DFT results

ZrSe3 in P21/m (+1.5% uniaxial strain along [100]) was studied in r2SCAN+D3(BJ), where its energy relative to the unstrained cell equals 1.408 meV/atom and its uniaxial stress, positive in tension equals 1.296 GPa.